DFT results

formula & space group & method & result \\
\hline
C₂₆H₃₂N₈O₆S₂ & P1̄ & r²SCAN+SOC & valence-band spin splitting Δv 0.00 meV; linear-in-k valence-band spin-splitting parameter 0.00 eV Å; conduction-band spin splitting 0.00 meV; conduction-band spin-splitting coefficient α 0.00 eV Å \\
La2PdAu2 & C2/m & r2SCAN & reflectance (λ = 450 nm) 38 %; reflectance (λ = 550 nm) 45 %; reflectance (λ = 633 nm) 54 %; reflectance (λ = 650 nm) 56 % \\
ordered CaTe₀.₇₅S₀.₂₅ & P2/c & r²SCAN+rVV10 shifted to the HSE06 gap & n(0) 2.38; ε∞ 5.67; refractive index n (λ = 589 nm) 2.54; Δn (long-wavelength limit) 0.004; birefringence at a wavelength of 589 nm 0.002; optical absorption edge at 1 μm⁻¹ (direct transitions only) 3.25 eV \\
Na₃MoO₄Cl & P4/nmm & r2SCAN & ⟨V_Bader⟩(Na) 8.6 Å^3; ⟨V_Bader⟩(Mo) 11.3 Å^3; ⟨V_Bader⟩(O) 19.2 Å^3; ⟨V_Bader⟩(Cl) 33.3 Å^3 \\
Mg₂Ag₂Au₃ & C2/m & r2SCAN & average net Bader charge per Mg atom 1.60 e; average net Bader charge per Ag atom -0.30 e; average net Bader charge per Au atom -0.87 e \\
Pb₅Bi₂Se₈ & P3̄m1 & r²SCAN+rVV10 & ⟨V_Bader⟩(Pb) 25.4 Å^3; ⟨V_Bader⟩(Bi) 25.0 Å^3; ⟨V_Bader⟩(Se) 32.1 Å^3 \\
MgRuCl₆ & P3̄1m & r²SCAN+rVV10 shifted to the HSE06 gap & n(0) 2.05; ε∞ 4.22; refractive index n (λ = 589 nm) 2.08; Δn (long-wavelength limit) 0.054; birefringence at a wavelength of 589 nm 0.250; optical absorption edge at 1 μm⁻¹ (direct transitions only) 1.90 eV \\
ZnGeO₃ & C2/c & HSE06 & calculated band gap 3.87 eV \\
Y2AsS & R-3m & r2SCAN & principal EFG component Vzz at the Y site 0.53 ×10²¹ V/m²; quadrupole asymmetry parameter for yttrium 0.00; principal EFG component Vzz at the As site 1.62 ×10²¹ V/m²; quadrupole asymmetry parameter for arsenic 0.00; size of the As NMR quadrupolar coupling CQ 12.2 MHz; highest NQR transition frequency for As 6.09 MHz \\
Li5ScO4 & P2/m & r2SCAN & minimum lithium–oxygen bond distance d_min 1.85 Å; minimum scandium–oxygen bond distance d_min 2.10 Å \\
SrIn & Pmma & r2SCAN & average net Bader charge per Sr atom 1.27 e; average net Bader charge per In atom -1.27 e \\
BaGaON & Pca2₁ & r²SCAN shifted to the HSE06 gap & n(0) 2.10; ε∞ 4.42; refractive index n (λ = 589 nm) 2.17; Δn (long-wavelength limit) 0.089; birefringence at a wavelength of 589 nm 0.098; Abbe coefficient 23 \\
PtAgAu₂ & P4/mmm & r2SCAN & reflectance (λ = 450 nm) 51 %; reflectance (λ = 550 nm) 55 %; reflectance (λ = 633 nm) 61 %; reflectance (λ = 650 nm) 62 % \\
NbFeGe & P4/nmm & r2SCAN & average net Bader charge per Nb atom 0.93 e; average net Bader charge per Fe atom 0.16 e; average net Bader charge per Ge atom -1.09 e \\
CaRuRhC₂ & I4̄m2 & r2SCAN & σ_abs/V for a small spherical nanoparticle in water at λ = 400–700 nm 14 μm²/μm³; σ_abs/V for a small spherical nanoparticle in water at λ = 700–1350 nm 8.0 μm²/μm³ \\
C₁₆H₁₈Cu₃N₂O₁₈P₄ & P1̄ & r²SCAN+rVV10 & rate of change of the band gap with pressure 21.2 meV/GPa; calculated bandgap volume deformation potential αV -0.46 eV; calculated direct band gap deformation potential ∂Eg,dir/∂ln V -0.46 eV; d ln M/d ln V -0.02; hydrostatic bulk modulus 21.6 GPa \\